DFT results

ZrCoCuZn (space group F-43m, cubic)
functional: DFT (PBEsol)
bulk modulus: 153 GPa

Sr3PCl3 (space group Pm-3m, cubic)
functional: BEEF-vdW
bulk modulus: 33 GPa

In4P2NSb (space group P3m1, trigonal)
functional: hybrid DFT (HSE06)
bulk modulus: 66 GPa

BaLaNi2As2 (space group P-3m1, trigonal)
functional: HISS
bulk modulus: 85 GPa

Ba2Sc2P2C (space group I4/mmm, tetragonal)
functional: SevenNet-l3i5 (machine-learned potential)
remark: doubtful: it relaxed to a cell whose proportions differ from the given one's by over 8%
bulk modulus: 45 GPa

MgPbS2 (space group C2/m)
functional: PET-OMAD-S (machine-learned potential)
bulk modulus: 61 GPa

SrCaSn3O8 (space group Cm, monoclinic)
functional: rigid-ion Morse (force field)
bulk modulus: 104 GPa

NbCr3 (space group Immm)
functional: hybrid DFT (HSE06)
bulk modulus: 247 GPa

Ca2HfZrAs4 (space group P2/m, monoclinic)
functional: DFT (PBEsol)
bulk modulus: 78 GPa

GaGe2Sb (space group I-42d, tetragonal)
functional: MACE-MPA-0 (machine-learned potential)
bulk modulus: 47 GPa

Ti2ZnGa5 (space group Cmmm, orthorhombic)
functional: DFT (PBEsol)
bulk modulus: 112 GPa

La3CuN (space group P4/mmm)
functional: DFT (PBEsol)
bulk modulus: 66 GPa

TaNiAs (space group P63/mmc, hexagonal)
functional: DFT (r2SCAN)
bulk modulus: 207 GPa

In3AlN2Sb2 (space group Pm, monoclinic)
functional: MACE-MPA-0 (machine-learned potential)
bulk modulus: 58 GPa

Ba2AgAuO4 (space group C2/m, monoclinic)
functional: CAM-B3LYP
bulk modulus: 80 GPa

Y2TiAl9 (space group P-3m1, trigonal)
functional: DFT (PBEsol)
bulk modulus: 89 GPa

YCuSi (space group P4/nmm, tetragonal)
functional: DFT (PBEsol)
bulk modulus: 103 GPa

Ba2CuO2F (space group R-3m, rhombohedral)
functional: PET-OMAD-S (machine-learned potential)
bulk modulus: 52 GPa

Mg2SnSiAs4 (space group I-4, tetragonal)
functional: hybrid DFT (HSE06)
bulk modulus: 59 GPa

Cu2In2TeS3 (space group C2, monoclinic)
functional: PET-OMAD-S (machine-learned potential)
bulk modulus: 65 GPa

ZnAlBTe4 (space group I-4)
functional: DFT (LDA)
bulk modulus: 45 GPa

In2AlP2As (space group P-3m1, trigonal)
functional: PET-OMat-S (machine-learned potential)
bulk modulus: 74 GPa

K2Ca2BiAs (space group P4mm)
functional: SevenNet-0 (machine-learned potential)
bulk modulus: 19 GPa

BaSr2O3 (space group Cmcm, orthorhombic)
functional: DFT (PBEsol)
bulk modulus: 83 GPa

Bi2Se2ICl (space group Cm, monoclinic)
functional: PET-MAD-S 1.6+D3(BJ) (machine-learned potential)
bulk modulus: 18 GPa

ZrTa2Al4 (space group I4/mmm, tetragonal)
functional: EAM (force field)
bulk modulus: 119 GPa

WIr2Ga (space group P4/mmm)
functional: DFT (PBEsol)
bulk modulus: 290 GPa

Mg3Au2Zn (space group Cmmm, orthorhombic)
functional: DFT (PBEsol)
bulk modulus: 79 GPa

YRu2GeAs (space group I4mm, tetragonal)
functional: HSE03
bulk modulus: 155 GPa

AgSnGaF6 (space group P3, trigonal)
functional: r2SCAN+rVV10
bulk modulus: 40 GPa

CaMg2Cu2 (space group I4/mmm, tetragonal)
functional: hybrid DFT (HSE06)
bulk modulus: 45 GPa

AlPSSe3 (space group P1, triclinic)
functional: DFT (PBEsol)
bulk modulus: 22 GPa